Q: What does transition-state theory on rev-vdW-DF2//r²SCAN+rVV10 give for the reaction C2H5* → H* + C2H4(g) (β-hydride elimination; the group's β H atom goes to the Si atom that bore the alkyl) at the two atoms of one dimer (Si-C2H5 and Si-H) on otherwise H-passivated Si(001)-2×1 surface (surface cell area 2.36 nm²) (remark: not checked against measurements)?
A: The log10 of the rate constant of crossing the barrier in s⁻¹ (400 °C) is -10.7, the log10 of the rate constant of crossing the barrier in s⁻¹ (600 °C) is -5.1, the log10 of the rate constant of crossing the barrier in s⁻¹ (800 °C) is -1.7 and the log10 of the rate constant of crossing the barrier in s⁻¹ (1000 °C) is 0.8.